[r²SCAN] SbP (antimony phosphide) in C2/m, under 1 GPa: unit cell dimension a = 11.64 Å, unit-cell edge length b = 3.182 Å, lattice parameter c = 6.082 Å, density = 4.713 g/cc, mean nearest-neighbor separation = 2.384 Å, d_min(P–first shell) = 2.198 Å
[r²SCAN] Ge7Se6Te in C2/m: unit cell dimension a = 17.51 Å, unit-cell edge length b = 4.012 Å, lattice parameter c = 9.810 Å, density = 5.769 g/cc, mean nearest-neighbor separation = 2.772 Å, conventional-cell β = 112.0 °